Simulation summary

| crystal | symmetry | case | experimental value | theory | WF [eV] |
|---|---|---|---|---|---|
| (153) orthorhombic Ba6Cd2Zn surface | Fmmm | - | - | r2SCAN | 2.40 |
| (112) tetragonal Y2Ag3 surface | I4/mmm | - | - | r2SCAN | 3.17 |
| TaVB3 | Cmcm | (170) surface | - | r2SCAN | 4.52 |
| SrNi2P2 | Immm | (116) surface, no spin | - | r2SCAN | 3.48 |
| (11-20) hexagonal Zr4CuAl surface | P-6m2 | - | - | r2SCAN | 3.95 |
| (42-1) monoclinic Sc5As2 surface | C2/c | - | - | r2SCAN | 3.30 |
| (30-31) hexagonal Sc3Al surface | P6_3/mmc | - | - | r2SCAN | 3.45 |
| Hf4BN3 | C2/m | (31-1) surface | - | r2SCAN | 2.80 |
| (105) tetragonal CaNi2Ge2 surface | I4/mmm | spin polarization neglected | - | r2SCAN | 3.65 |
| Mg3Ag4 | I4/mmm | (110) surface | - | r2SCAN | 4.14 |
| (111) fcc Cu surface | - | - | work function = 4.94 eV (single crystal, (111) face, clean surface) | r2SCAN | 4.87 |
| Ti3Al2 | R-3m | (20-25) surface | - | r2SCAN | 3.61 |
| (0001) hexagonal SrPtSi surface | P-6m2 | - | - | r2SCAN | 1.94 |
| (110) tetragonal ScIn surface | P4/mmm | - | - | r2SCAN | 3.82 |
| (01-18) rhombohedral In3Te2 surface | R-3m | - | - | r2SCAN | 4.35 |
| (130) orthorhombic ScFe4Si2 surface | Pnnm | - | - | r2SCAN | 4.32 |